Computed values

crystal; space group; case; theory; result
AuCu3-type ScIn3; Pm-3m; -; r²SCAN; DOS near EF (about ±0.2 eV) 0.486 states/eV per atom
Co2PtAl; Pmmm; +1.6% biaxial strain in the (100) plane; PBEsol; "DOS near EF (about ±0.2 eV) 1.208 states/eV per atom; mean carrier speed at the Fermi energy 2.280 10⁵ m/s; spin polarisation near the Fermi level -64.96 %; maximum local spin moment 1.179 μB; strain-induced change in total energy 8.227 meV atom⁻¹; avg. in-plane stress (+ = tension) 6.611 GPa"